r2SCAN gives Eu2SSe3 (Imm2) (remark: doubtful: it includes the strain energy of another functional's geometry) a mixing energy relative to EuSe2 and EuS2 in the Immm structure of 20.22 meV/atom.